Simulation summary

Q: What does HSE06 give for monoclinic lead chloride PbCl2 (No. 11) (biaxial ε∥ = +0.5%, (100) plane)?
A: The lattice constant a is 5.547 Å, the lattice constant b is 4.585 Å, the lattice constant c is 7.609 Å, the density is 5.042 g/cm³, the mean distance to the nearest neighbour is 2.891 Å and the shortest distance from Pb to its first shell of neighbours is 2.882 Å.
When unstrained PbCl2 (Pnma) is measured, the density is 5.81 g/cm³.

Q: What does SCAN+rVV10 give for trigonal W2VSi2C5 (No. 156)?
A: The theoretical band gap is 0.00 eV.

Task: estimate the PBEsol result for cubic LaYCuZn intermetallic (No. 216).
Answer: elastic constant C44 32.66 GPa, Drude plasma energy (mean over directions) 3.952 eV, resistivity times mean free path, ρλ (mean over directions) 13.36 10⁻¹⁶ Ω m², Poisson's ratio (Hill average) 0.312, longitudinal speed of sound in a polycrystal 3.894 km/s and transverse speed of sound in a polycrystal 2.036 km/s

Task: estimate the HSE06 result for rhombohedral Ba2SSe (No. 166) (-1.6% [0001] uniaxial strain).
Answer: theoretical smallest direct gap 3.148 eV, energy relative to the unstrained cell 1.341 meV/atom and uniaxial stress, positive in tension -0.737 GPa

Task: estimate the HSEsol result for monoclinic Ta2VCo2Ru intermetallic (No. 12).
Answer: volume 13.3 Å³/atom

Task: estimate the HSE06 result for orthorhombic yttrium nickel silicide Y2NiSi (No. 38).
Answer: transverse speed of sound in a polycrystal 2.826 km/s and elastic Debye temperature 337.7 K

Task: estimate the PET-MAD-S 1.6 (machine-learned potential) result for MgPbSn2Te4 (P2/m).
Answer: bulk modulus 41 GPa

Task: estimate the r2SCAN result for Sc3Pt2Mg (P4/mmm).
Answer: density 7.889 g/cm³, mean distance to the nearest neighbour 2.873 Å, lattice constant a 3.385 Å, lattice constant c 10.09 Å and mean distance from the Mg site to its 14 nearest neighbours 3.226 Å

Task: estimate the PBEsol result for orthorhombic W3VCN (No. 44).
Answer: volume 11.6 Å³/atom

Task: estimate the vdW-DF result for LiYAuAl (F-43m).
Answer: shear modulus (Hill average) 35.12 GPa, Young's modulus (Hill average) 91.71 GPa, elastic constant C11 111.0 GPa, elastic constant C12 62.36 GPa, elastic constant C44 44.92 GPa and Poisson's ratio (Hill average) 0.305

Q: What does Stillinger-Weber (force field) give for CdHg2Zn2S5 (I-4m2) (on the lattice of CdHg2Zn2Se5) (remark: without LO-TO splitting)?
A: The highest zone-center phonon is 392 cm-1.

Q: What does r2SCAN give for rhombohedral rubidium lanthanum sulfide RbLaS2 (No. 160)?
A: The lowest optical phonon at the zone centre (negative if imaginary) is 61.13 cm⁻¹, the mean lattice thermal conductivity at 300 K is 2.902 W/(m K), the lattice thermal conductivity across the c axis at 300 K is 3.599 W/(m K), the lattice thermal conductivity along the c axis at 300 K is 1.508 W/(m K) and the mean lattice thermal conductivity at 300 K with a single isotope of each element is 2.918 W/(m K).

Q: What does DD-r²SCANH+SOC give for tetragonal KAgH2F4 (No. 97)?
A: The theoretical band gap is 8.15 eV.

Task: estimate the SevenNet-0 (machine-learned potential) result for tetragonal Sr2InO3F (No. 129).
Answer: volume 16.3 Å³/atom

Task: estimate the LDA result for NbRh (P4/mmm) (-0.8% biaxial strain in the (100) plane) (remark: without LO-TO splitting).
Answer: highest zone-center phonon 240 cm-1

Task: estimate the HSE12 result for tetragonal AgCuZnSiSe4 (No. 82).
Answer: volume 22.9 Å³/atom